First-principles data

| crystal | system | theory | remark | initial-state Zn 1s core-level shift (CLS) from the mean Zn binding energy in the defect-free film [eV] | Zn 1s binding energy shift in the initial-state approximation, relative to the same atom without the defect [eV] |
|---|---|---|---|---|---|
| a-InGaZnO₄ cooled at a rate of 270 × 10¹² K/s | Zn atom (bonded to 4 O and 1 H; to 4 O without the defect; 1.72 Å from the defect) at an O vacancy holding two H (charge +2; as one H on metal and a hydroxyl; the missing O was bonded to 3 Zn; nearest metals Zn at 1.8 Å, Zn at 2.2 Å, Zn at 2.5 Å, Zn at 3.2 Å and In at 3.7 Å) | DFT-r2SCAN | not checked against measurements; a learned potential made the glass; without the cell's charged background, about 0.2 eV higher per unit of positive charge; with the core hole its sign may differ | 0.48 | 0.53 |